First-principles data

boron ingress at the (110) face of rhodium, from the most stable adsorbed state of B to its most stable absorbed state at depth ≤ 2.15 Å, at 1.6 atoms/nm² / BEEF-vdW on rescaled rev-vdW-DF2 geometries (remark: not checked against measurements) / overall energy barrier without zero-point correction: 0.57 eV
the reaction SiCl4* → SiCl3* + Cl* on Si-terminated C54-TiSi2(111) precovered with 5.9 I per nm², 1.36 nm² cell / rev-vdW-DF2 (remark: the layer has a lower arrangement that the search missed; the barrier may be too high, as the path starts above the reactants' lowest state; the layer rearranges into a higher form than its reference, and a lower one may exist; DFT didn't follow the whole path) / breaking Si-Cl bond distance at the TS: 2.43 angstrom / rigid-slab imaginary frequency at the first-order saddle point, given as a positive number: 81 cm⁻¹ / Bader charge on the adsorbate in the transition state (net): -0.59 e / ΔE_ZPE‡ for the forward reaction: -0.03 eV
gas-phase dissociative electron attachment e⁻ + LaH(tBu)2 → LaH(tBu)⁻ + tBu / r2SCAN-D4//ωB97X-D3(BJ) (remark: not checked against measurements) / Eth (thermochemical, 0 K): 1.47 eV
the gas-phase protolysis SiH3N(CH3)2 + CH3CH2OH → SiH2(N(CH3)2)(OCH2CH3) + H2 / ωB97X-D3(BJ) / distance between the newly bonded Si and O atoms in the first product: 1.65 angstrom / first-product Mayer bond order for the newly created Si–O bond: 1.15 / Hirshfeld charge of Si in the first product: 0.40 e / length of the hydrogen–hydrogen bond formed in the second reaction product: 0.76 angstrom / Mayer bond index for the second product's new H-H bond: 1.00
the reaction Pt(CH2CHCH)* → Pt* + CH2CHCH* on Pt(111) / harmonic transition-state theory on RPBE//rev-vdW-DF2 / log10 k_fwd (s⁻¹) at 200 °C: 5.2 / log10 k_fwd (s⁻¹) at 300 °C: 6.5 / log10 k_fwd (s⁻¹) at 400 °C: 7.4 / log₁₀(k_−1/s⁻¹), reverse step, per site with θ = 1 for each reacting adsorbate, T = 300 °C: 8.9
unpassivated germanium (100) in the p(2×2) tilted-dimer structure, C atom (bonded to 3 H and Si; one of 3 alike) of intact adsorbed SiMe3(OMe), adsorption density 0.78 nm⁻² / HSE06 ΔSCF on r2SCAN+rVV10 geometries (remark: its lab check passed, but had no case like this) / C 1s BE (vs. E_vac of the adsorbate-free surface, one-point calibration to experiment): 289.30 eV
N diffusion along the coincidence interface of Ru(0001) with Si-terminated 3C-SiC(111), coincidence-site match of 4:3 surface cells, θ = 30°, SiC strain 1.4%, 1.4% / r2SCAN (remark: this method missed its lab check; an idealized interface) / relative energy of substitutional N, referenced to the most stable N state there: 1.48 eV / relative stability of the N interstitial (energy above the lowest-energy N state there): 0.00 eV
Ni(CH₃N(CH₂)CH₂CH₂N(CH₃)CH₃)Cl₂ adsorbed on the Al-terminated NiAl(100) surface / optB88-vdW//rev-vdW-DF2 (remark: the same calculation in rev-vdW-DF2 missed its lab check) / formation energy E_f with respect to solid nickel and gaseous CH₄, NH₃, HCl and H₂: -0.78 eV
Si dangling bond with two Si back bonds and one O back bond near the Si(001)/HfSiO₄ interface after Cl addition, depth 0.6 Å in the Si, lower (001) face against HfSiO₄, interface 2 / HSE06 (remark: one site in one model; the site was built around H, so may be tight; a lower structure may be missing; not checked against measurements) / E(products) − E(reactants) for passivation by atom exchange with molecular Cl₂, with εF at silicon midgap: -2.31 eV / energy change on passivation by HCl, giving off 1/2 H₂, with the Fermi level at the centre of the silicon band gap (negative if energy is released): -1.33 eV
Si(100)-(2×1), with one F on each dimer atom, recoil ejection of SiF from the surface, kick 50° from the outward normal at a random open azimuth to the group SiF as a whole, which has 3 Si-Si bonds to the surface and whose Si lies 1.51 Å below the highest atom, 1.18 nm² cell at 0 K, one trajectory after a recoil of 7.925 eV / r2SCAN molecular dynamics (remark: may be off, as the trajectory didn't conserve energy well) / polar emission angle of SiF₂ on clearing the surface: 38 ° / lateral KE of the ejected SiF₂ as it comes clear: 0.23 eV / rovibrational kinetic energy of SiF₂ as it clears the surface: 0.57 eV / total kinetic energy of the slab atoms at the moment the SiF₂ comes clear: 0.93 eV / largest slab-atom displacement at the moment the ejected SiF₂ comes clear: 1.74 angstrom
product complex of the gas-phase silylation Sc(Me-amd)Cp2 + SiH4 → Sc(SiH3)Cp2 + HMe-amd, singlet; HMe-amd: N,N'-dimethylacetamidine, Me-amd: N,N'-dimethylacetamidinate / PW6B95-D3(BJ)//ωB97X-D3(BJ) (remark: not checked against measurements) / relative enthalpy ΔH at 298 K (isolated reactants taken as zero): 49.2 kJ mol⁻¹
amorphous HfO₂ film on amorphous In₂O₃, O vacancy with added 2 H (charge +4; 5.2 Å into the amorphous In2O3 from the interface; nearest its centre are O at 1.7 Å, In at 1.8 Å and O at 1.9 Å) in a stack / PBEsol on HSE06 geometries (remark: atoms' shifts narrowly missed their lab check; one small model of the interface; includes a wider rearrangement of the stack; an unsure alignment; the passivant doesn't stay bonded at the defect) / defect-induced In 3d core-level binding energy shift (initial-state approximation, single atom at 3.9 Å from the defect centre, higher-valued of 2 groups there): 0.42 eV / defect-induced initial-state O 1s core-level shift for one atom 4.1 Å from the defect center: 0.63 eV / defect-induced initial-state In 3d core-level shift for one atom 4.4 Å from the defect center: 0.21 eV / defect-induced initial-state In 3d core-level shift for one atom 4.8 Å from the defect center: 0.26 eV / defect-induced initial-state O 1s core-level shift for one atom 4.9 Å from the defect center: 0.29 eV / defect-induced initial-state In 3d core-level shift for one atom 5.8 Å from the defect center: 0.11 eV
amorphous In-Ga-Zn oxide (In:Ga:Zn = 1:2:1), In atom (bonded to 5 O at 2.05 to 2.20 Å), defect-free, quenched sample 6 / HSE06 on r2SCAN geometries (remark: such values missed their lab check, which had only other elements; a learned potential made the glass) / indium-115 quadrupolar coupling C_Q: 354 MHz
hydroxylated m-HfO₂(1̄11) (2.3 terminal OH and 2.3 μ-OH per nm²), band of the O-H stretch of hydrogen-bonded OH bonded to two Hf (3 modes per cell) at the reacting site before the step O-H* + TaCl5 → O-TaCl4* + HCl, lateral cell size 1.3 nm² / r2SCAN+rVV10 (remark: such values missed their lab check in r2SCAN+rVV10; rough for a hydrogen-bonded group) / fundamental frequency in the Morse oscillator model: 2809 cm⁻¹
MoCl₅ on fluorinated β-Ga₂O₃(010) (2.9 terminal F and 8.7 bridging F per nm²), 0.73 intact molecules per nm² / r2SCAN+rVV10 (remark: the surface is metastable, as it has a lower form; at best metastable, as a reacted form is lower in r2SCAN+rVV10) / deformation energy of the surface: 1.09 eV / adsorbate contribution to the deformation energy: 0.96 eV / adsorbate-surface interaction energy E_int at the adsorbed geometry: -3.95 eV / non-local van der Waals contribution to the adsorption energy: -0.54 eV / change in zero-point energy upon adsorption: 0.04 eV / maximum harmonic frequency of the adsorbate: 481 cm⁻¹
the reaction IrO(chd)* → Ir(chd)* + O* on Ir(100), chd: 1,3-cyclohexadiene / harmonic transition-state theory on rev-vdW-DF2 (remark: this method missed its lab check on barriers) / log10 k_fwd (s⁻¹) at 200 °C: 6.4 / log10 k_fwd (s⁻¹) at 300 °C: 7.5 / log10 k_fwd (s⁻¹) at 400 °C: 8.3 / log₁₀(k_−1/s⁻¹), reverse step, per site with θ = 1 for each reacting adsorbate, T = 300 °C: 5.2
C on O's site with added H near the interface of amorphous Al2O3 on amorphous InGaZn4O7, 1.9 Å into the amorphous InGaZn4O7 from interface 1 / TASK (remark: one site in one model; a metastable level in HSE06; the glass itself may hold the carrier; the passivant doesn't stay bonded at the defect; includes a wider rearrangement of the stack; an unsure charge correction; the same calculation in HSE06 missed its lab check) / (+7/+5) charge transition level above the a-InGaZn₄O₇ VBM: 1.75 eV
alpha-quartz GeO₂ (P3₁21, no. 152), defect pair of Al replacing Ge and interstitial H, lowest-energy structure taken separately for each charge / HSE06 (remark: the supercell may bias an open shell's anisotropy; not checked against measurements) / ΔE^f (q = +1, EF = Ev, hydrostatic, ΔV/V0 = -1.5%): 9 meV / ΔE^f (q = +1, EF = Ev, hydrostatic, ΔV/V0 = +1.5%): -10 meV / change in defect formation energy at -2% biaxial strain in the (001) plane for charge state +1, with the Fermi level at the VBM: 7 meV / change in defect formation energy at +2% biaxial strain in the (001) plane for charge state +1, with the Fermi level at the VBM: 0 meV / strain-induced shift in formation energy for the lowest-energy defect orientation, uniaxial stress along [100], -1% strain, q = +1, EF = E_VBM: -12 meV / strain-induced shift in formation energy for the lowest-energy defect orientation, uniaxial stress along [100], +1% strain, q = +1, EF = E_VBM: -17 meV
Ti (P63/mmc), Na migration by the vacancy mechanism, on Ti's site, paired with a vacancy of Ti / PBEsol on r2SCAN geometries (remark: not checked against measurements; a structure wasn't relaxed in its final electronic state) / migration energy for three-dimensional diffusion: 0.69 eV / highest saddle-point energy for solute jumps, relative to the most stable solute–vacancy pair: 0.14 eV / Eb(solute–vacancy), with Eb > 0 for attraction: 0.37 eV
reaction Co(Me-amd)2(g) + 7 CH3CH(CH3)OH(g) → Co(s) + 7 CH3C(CH3)O(g) + 2 N2(g) + 8 CH4(g), Me-amd: N,N'-dimethylacetamidinate / optB88-vdW//rev-vdW-DF2 (remark: this method missed its lab check, putting depositions too far uphill) / ΔEel for the reaction: -2.44 eV / ΔG_rxn (200 °C, each gas at 1 bar): -9.91 eV / ΔG_rxn (300 °C, each gas at 1 bar): -11.25 eV / ΔG_rxn (400 °C, each gas at 1 bar): -12.57 eV
wurtzite GaN (P63mc), Ge on Ga's site next to Mg on Ga's site, in its lowest form at each charge / HSE06 (remark: not checked against measurements) / lowest eigenvalue of the elastic dipole tensor in charge state 0 (positive for lattice expansion): 0.8 eV / median of the three elastic dipole tensor eigenvalues for the defect with charge 0 (positive when the crystal tends to expand): 1.9 eV / largest principal value of the elastic dipole tensor in charge state 0 (positive for lattice expansion): 2.8 eV
cleavage of the Ti–O bond by aqueous F⁻ in the Ti(OH)₃-OTi(OH)₃ cluster model of TiO₂, no extra explicit H2O, [etchant] = 1 M, pathway where the new group coordinates to the metal first / PBE0-D3(BJ)/SMD//B3LYP-D4 (remark: this method missed its lab check; the change with temperature is unreliable; the metal has fewer neighbors than in many solids, so may react far more easily than its film; the metal may hold too few waters; with so few waters the barrier may be far off; ωB97M-V's barriers on metals are below measured ones; forms with a further bridge, which can be much lower, were left out) / log10 of the Eyring rate constant per bond (s⁻¹) at 80 °C and 1 M etchant: 5.0
a-In–Ga–Zn–O with cation ratio In:Ga:Zn = 1:1:2, In atom (bonded to 6 O; 3.59 Å from the defect) at interstitial H (charge -1; as a hydroxyl; nearest metals Zn at 2.4 Å, Zn at 2.4 Å, Zn at 2.5 Å, Zn at 2.8 Å and In at 2.9 Å) / HSE06 on r2SCAN geometries (remark: such values missed their lab check, which had only other elements; a learned potential made the glass; it may ionize in a larger cell; metals trap two of the electrons, and in HSE06 such forms are almost never as stable as charge +1; includes a lasting rearrangement of the glass) / indium-115 quadrupolar coupling C_Q: 137 MHz
an intermediate of the gas-phase ligand exchange NbF5 + Ga(CH3)3 → Nb(CH3)F4 + Ga(CH3)2F, singlet, with both the old and the new bonds / ωB97X-D3(BJ) / length of the Nb–F bond that is cleaved in the reaction: 2.02 angstrom / Nb-F MBO (bond broken on reaction): 0.51 / length of the Ga–C bond that is cleaved in the reaction: 2.17 angstrom / Ga-C MBO (bond broken on reaction): 0.43 / Nb–C separation for the bond created by the reaction: 2.38 angstrom / Mayer bond order of the Nb–C bond formed in the reaction: 0.71